DFT results

Crystal & Space group & System & Theory & Electronic density of states near the Fermi level (within about 0.4 eV) [states/eV per atom] \\
\hline
CoPtNiAl3 & P4/mmm & Li substituting for Ni, 1 in 8 & DFT-r2SCAN & 0.399 \\